Simulation summary

Task: estimate the r²SCAN result for interstitial hydrogen near the interface of an Al₂O₃ layer on In-terminated InP(001) (6.1 Å into the InP from interface 2, the lower cation-terminated (001) face of InP against Al2O3, bonded to 1 P at charge +1, bonded to 1 In at charge -1) (remark: one site in one model; one charge is only metastable; the same calculation in HSE06 missed its lab check).
Answer: Fermi level position above the InP VBM where the stable charge state changes between +1 and 0 1.20 eV

Q: What does HISS give for interstitial hydrogen near the interface of a HfO₂ layer on In-terminated InP(001) (0.5 Å into the amorphous HfO2 from interface 2, the lower cation-terminated (001) face of InP against HfO2, bonded to 1 H at charge +1, bonded to 1 Hf + 1 In at charge -1) (remark: one site in one model; one charge is only metastable; the defect moves or rebonds away from this site; the same calculation in HSE06 missed its lab check)?
A: The Fermi level position above the InP VBM where the stable charge state changes between +1 and -1 is 1.93 eV.